DFT results

formula, space group, functional, density of electronic states at εF [per eV per atom]
CeYTe6, Amm2, r2SCAN+rVV10, 0.32
LaY2Ru, Cmcm, r2SCAN meta-GGA, 0.96
Y4Rh2Zn, P4/mmm, r2SCAN meta-GGA, 0.81
Na2Ag3Cl8, C2/m, r2SCAN+rVV10, 0.47
HfZrAs, Pnma, r2SCAN meta-GGA, 0.68
TaWB3, Cmcm, r2SCAN meta-GGA, 0.27
ScMgHf, P4/nmm, r2SCAN meta-GGA, 0.71
LaYCuZn, P4mm, r2SCAN meta-GGA, 0.74
ordered Ba0.5Ca0.5CuAs, P-3m1, r2SCAN meta-GGA, 0.073
Sr3Au2Al9, Immm, r2SCAN meta-GGA, 0.35
Ni5SnB, P4/mmm, r2SCAN meta-GGA, 0.66
Sc3Pd4Zn4, Immm, r2SCAN meta-GGA, 0.51